Calculated properties

r²SCAN+rVV10 gives C11H8CdClN3S in No. 2 a bulk modulus of 16 GPa. r2SCAN meta-GGA predicts that Sc2Zr3 in R-3m has a bulk modulus of 71 GPa. r2SCAN meta-GGA predicts that SrMnIrSi2 in No. 119 has a bulk modulus of 86 GPa. r2SCAN meta-GGA predicts that Ca2SnGe2 in No. 127 has a bulk modulus of 50 GPa. r²SCAN+U predicts that α-sodium ferrite in No. 166 has a bulk modulus of 128 GPa. r2SCAN meta-GGA gives Ru2AlGe in No. 123 a bulk modulus of 235 GPa. r2SCAN meta-GGA gives ErMoB3 in No. 11 a bulk modulus of 210 GPa. r²SCAN+U gives Be3Mn4Ge3O12Se in P-43n a bulk modulus of 111 GPa. r2SCAN meta-GGA predicts that NbFe4Pd in No. 216 has a bulk modulus of 183 GPa. r2SCAN meta-GGA predicts that Aurivillius-phase strontium bismuth tantalate in No. 36 has a bulk modulus of 87 GPa. r2SCAN meta-GGA predicts that LaNbPt2Sn2 in Pmn21 has a bulk modulus of 113 GPa. In experiments on NiF2 (P42/mnm), the bulk modulus is 120.7 GPa (adiabatic). r²SCAN+U gives rutile nickel(II) fluoride a bulk modulus of 124 GPa. r²SCAN+rVV10 gives CsErNb6Br18 in No. 163 a bulk modulus of 26 GPa. r²SCAN+rVV10 predicts that HgAsP in No. 160 has a bulk modulus of 30 GPa. r2SCAN meta-GGA predicts that RbY3F10 in No. 225 has a bulk modulus of 96 GPa. r2SCAN meta-GGA gives WSi in No. 198 a bulk modulus of 249 GPa.